compound, theory, minimum adsorbate–surface Ti–N distance [Å], shortest adsorbate-surface Ti-Ti bond length [Å], minimum adsorbate–surface O–Ti distance [Å], minimum adsorbate–surface N–Ti distance [Å], r(C–C) within the adsorbate [Å], "r_max(Ti–O), adsorbate-internal bonds [Å]"
Ti(CH3CH(CH3)O)3(NH2) adsorbed on N/Ti-terminated TiN(100), rev-vdW-DF2, 1.91, 2.90, 2.09, 2.23, 1.53, 2.00